Simulation summary

Formula, Space group, Case, Functional, Remark, Surface energy per unit area [J/m2], experimental value
HfGeO4, I41/a, "(001) surface, 5.3 Å film", DFT (PBEsol), doubtful: it includes the strain energy of another functional's geometry, 1.27, -
W2MoSi6, Fmmm, "(001) surface plane, 20.4 Å thick layer", WC, doubtful: it includes the strain energy of another functional's geometry, 2.49, -
ordered Sn0.5Ge0.5O2, P-421m, "(100) surface plane, 9.3 Å thick layer", rigid-ion Morse (force field), -, 2.04, -
TiCoBi, F-43m, "(110) surface plane, 4.2 Å thick layer", SevenNet-l3i5 (machine-learned potential), -, 0.88, -
ordered Sc0.5Al0.5N, P4/mmm, "(110) surface plane, 6.4 Å thick layer", DFT (LDA), doubtful: it includes the strain energy of another functional's geometry, 1.37, -
hcp Pd, P63/mmc, "(10-10) surface plane, 9.4 Å thick layer", PW91, doubtful: it includes the strain energy of another functional's geometry, 1.37, "Pd (fcc, Fm-3m): mean surface energy 2.1 J/m²"
Al4PBi2Sb, P3m1, "(11-20) surface plane, 6.5 Å thick layer", PET-OMAD-S (machine-learned potential), -, 0.45, -
CoCuSi2, Pmc21, "(010) surface plane, 5.6 Å thick layer", AM05, doubtful: it includes the strain energy of another functional's geometry, 1.99, -
ordered PbS0.6Te0.4, R-3m, "(11-20) surface plane, 8.6 Å thick layer", DFT (PBE), doubtful: it includes the strain energy of another functional's geometry, 0.21, -
PbSnSeTe, R3m, "(11-20) surface plane, 6.6 Å thick layer", DFT (PBE), doubtful: it includes the strain energy of another functional's geometry, 0.36, -
GaScO3, C2/m, "(100) surface, 6.3 Å film", MACE-MPA-0 (machine-learned potential), -, 0.50, -
LiInS2, R3m, "(11-20) surface plane, 3.8 Å thick layer", MACE-MPA-0 (machine-learned potential), -, 0.18, -